{"formula": "hexagonal potassium antimonide", "case": "pressure: 4 GPa", "xc": "DFT (r2SCAN)", "change in volume [%]": -18.04}
{"formula": "trigonal Hg2SSe", "sg": "P3m1, trigonal", "xc": "PET-OMAD-S (machine-learned potential)", "lowest optical phonon at the zone centre (negative if imaginary) [cm⁻¹]": 20.22}
{"formula": "CSi3", "sg": "P3", "xc": "PET-OMAD-S (machine-learned potential)", "volume [Å³ per atom]": 14.6}
{"formula": "SiGe", "sg": "R-3m", "case": "+0.5% biaxial strain in the (0001) plane", "xc": "PET-MAD-S 1.6 (machine-learned potential)", "volume [Å³ per atom]": 21.6}
{"formula": "monoclinic WNbTa2O8", "sg": "C2/m, monoclinic", "case": "+1.2% (001) biaxial strain", "xc": "PET-OMat-S (machine-learned potential)", "remark": "doubtful: it relaxed to a cell whose proportions differ from the given one's by over 8%", "energy relative to the unstrained cell [meV/atom]": 1.781, "mean in-plane stress, positive in tension [GPa]": 1.878}
{"formula": "orthorhombic Ti2HfBa3O9", "sg": "Pmm2, orthorhombic", "xc": "DFT-PBE", "remark": "doubtful", "hole mass (harmonic mean over directions) [m_e]": 1.329}
{"formula": "orthorhombic silver indium sulfide", "sg": "Aem2, orthorhombic", "xc": "DFT-PBE", "remark": "doubtful: it relaxed to a cell whose proportions differ from the given one's by over 8%", "computed band gap [eV]": 0.00, "lab value": "AgInS2 (phase not stated): band gap = 1.95 eV"}
{"formula": "AlNbO4", "sg": "Pbcn", "case": "+1.2% biaxial strain in the (001) plane", "xc": "PBE0", "computed smallest direct gap [eV]": 5.101}
{"formula": "cubic NiCuV6", "sg": "Pm-3, cubic", "xc": "DFT (r2SCAN)", "density of states within about 0.2 eV of the Fermi level [states/eV per atom]": 1.369}
{"formula": "orthorhombic Cr4Lu2Si3P2", "sg": "Ibam, orthorhombic", "xc": "DFT-PBE", "volume [Å³ per atom]": 14.1}
{"formula": "trigonal Rh3Mo7", "sg": "P3m1, trigonal", "xc": "DFT-PBE", "density of states within about 0.2 eV of the Fermi level [states/eV per atom]": 1.067}
{"formula": "rhombohedral ZnHgTe2", "sg": "R3m, rhombohedral", "case": "+2% (0001) biaxial strain", "xc": "PET-OMAD-S (machine-learned potential)", "remark": "without LO-TO splitting", "highest zone-center phonon [cm⁻¹]": 173}